DFT results

* aqueous [AgI2(H2O)]⁻, trigonal planar, singlet: B3LYP-D4/C-PCM with 12 explicit outer waters average Ag–I bond length 2.760 Å, average Ag–Ow bond distance 2.519 Å, number of solute–H···OH₂ hydrogen bonds to the outer waters 2, number of H-bonds accepted from outer-shell waters 6
* [AgI3]2− in water, trigonal planar, singlet: B3LYP-D4/C-PCM with 12 explicit outer waters average Ag–I bond length 2.840 Å, number of solute–H···OH₂ hydrogen bonds to the outer waters 0.00, number of H-bonds accepted from outer-shell waters 8